DFT results

Compound	Symmetry	System	Method	Remark	Result
MgTi4SnC2	No. 187	Sb-on-Sn substitution, 1 out of 4	HSE06	-	DOS near EF (about ±0.4 eV) 0.360 states/eV per atom
Ti3Si	Pm-3n	Hf substituting for Ti, 1 in 24	r²SCAN	-	DOS near EF (about ±0.4 eV) 1.319 states/eV per atom
Nb2Pt3S6Se4	No. 156	Ta-on-Nb substitution (next to 6 S), 1 out of 6	vdW-DF3-opt2	-	DOS near EF (about ±0.4 eV) 0.337 states/eV per atom
IrRhCuSi	No. 216	Pd-on-Cu substitution, 1 out of 8	GGA-PBEsol	-	DOS near EF (about ±0.4 eV) 0.526 states/eV per atom
Hf3TaC2N2	Cmmm	neutral Ta vacancy, 32-atom cell	vdW-DF3-opt1	-	DOS near EF (about ±0.4 eV) 0.208 states/eV per atom
HfSi	C2/c	-	OFR2	-	DOS near EF (about ±0.4 eV) 0.301 states/eV per atom
IrCoSi	No. 129	Fe-on-Ir substitution, 1 out of 8	HLE17	doubtful: the cells may be in different spin or electronic states, so their differences needn't come from the stated change	DOS near EF (about ±0.4 eV) 0.656 states/eV per atom; total magnetic moment per cell 13.63 Bohr magnetons
Ca3Ni4Sn4	I-43m	-	HSEsol	-	DOS near EF (about ±0.4 eV) 0.475 states/eV per atom
Cr3Si-type Nb3Pt	-	Hf-on-Pt substitution, 1 out of 8	HSE03	-	DOS near EF (about ±0.4 eV) 0.820 states/eV per atom
ZrCuSn	No. 186	neutral missing Zr atom, 36 atoms/cell	GGA-PBEsol	-	DOS near EF (about ±0.4 eV) 0.393 states/eV per atom
Pb2HgSnSe4	No. 10	-	r²SCAN-L	-	DOS near EF (about ±0.4 eV) 0.181 states/eV per atom
Li2NiCuO4	P2/m	-	BLYP	-	DOS near EF (about ±0.4 eV) 0.177 states/eV per atom
V4AuC2S	No. 187	Ni-on-vanadium substitution (site 2 of 2), 1 out of 16	HSE06	-	DOS near EF (about ±0.4 eV) 0.418 states/eV per atom
La6CN2O3	No. 12	neutral La self-interstitial, 36 atoms/cell	HSE06	-	DOS near EF (about ±0.4 eV) 0.257 states/eV per atom
Ag2SnSbTe4	No. 10	neutral missing Sn atom, 32 atoms/cell	HSE06	-	DOS near EF (about ±0.4 eV) 0.326 states/eV per atom
Ti4C3O	No. 166	neutral interstitial N atom, 32 atoms/cell	LDA	-	DOS near EF (about ±0.4 eV) 0.322 states/eV per atom
KRbPt2F12	R-3m	-	BLYP	-	DOS near EF (about ±0.4 eV) 0.900 states/eV per atom
FeNiSnO4	No. 74	-	r²SCAN+rVV10	doubtful: the average over energy may be far from the value at the Fermi level itself, and can even change the other way	DOS near EF (about ±0.4 eV) 0.180 states/eV per atom
Pt7Cu5	C2	Ga substituting for Pt (site 3 of 5), 1 in 21	r²SCAN+rVV10	-	DOS near EF (about ±0.4 eV) 0.782 states/eV per atom
La2Pd4AuSb3	No. 21	Bi-on-Sb substitution (4-fold site), 1 out of 9	r²SCAN	-	DOS near EF (about ±0.4 eV) 0.425 states/eV per atom
TiNbWAl	F-43m	neutral W-on-Nb antisite, 32-atom cell	r²SCAN-L	-	DOS near EF (about ±0.4 eV) 0.756 states/eV per atom
parkerite-type Rh3Bi2Se2	-	Cl-on-Se substitution, 1 out of 8	r²SCAN+SOC	-	DOS near EF (about ±0.4 eV) 0.496 states/eV per atom
YRh2Zn3	P6/mmm	-	r²SCAN	-	DOS near EF (about ±0.4 eV) 0.571 states/eV per atom
Sc2Pt9Bi	No. 123	-	HISS	-	DOS near EF (about ±0.4 eV) 0.366 states/eV per atom